DFT results

Formula	Space group	Case	Method	Result
ScNi2Ga	Fm-3m	compare: mixture	BEEF-vdW against the same mixture	energy in BEEF-vdW above the mixture of its competing phases -8 meV per atom
CoLiCs2Cl6	Pnnm	-	r2SCAN+rVV10	volume 25.5 Å³ per atom
Sn3PbSrCs2	Pmn2_1	-	r2SCAN	net magnetic moment 0.00 μB per atom
Pt2HfMgSb2	I-42d	-	optB86b-vdW	density 10.86 g/cm³; energy above competing phases -72 meV/atom; states at Fermi level 0.01 per eV per atom
Cd2GeSe4	Pnma	-	HSEsol	net magnetic moment 0.00 μB per atom
LuRb3Br6	P2_1/c	-	r2SCAN+rVV10	density 4.07 g/cm³; cohesive energy 3.65 eV/atom
NiLa2O4	P4/nmm	-	r2SCAN+U	net magnetic moment 0.00 μB per atom
TlCsO2	Pbca	-	r2SCAN+rVV10	density 7.32 g/cm³; energy above competing phases 7 meV/atom; cohesive energy 3.35 eV/atom
InTaO3	Pm-3m	-	r2SCAN+rVV10	formation energy -2.33 eV per atom
betaII-lithium orthovanadate	-	-	r2SCAN+U	formation energy -2.50 eV per atom
Si2O3(CO3)	C2	-	r2SCAN0	formation energy -2.43 eV per atom
B5SeS4	C2/m	-	r2SCAN	formation energy -0.41 eV per atom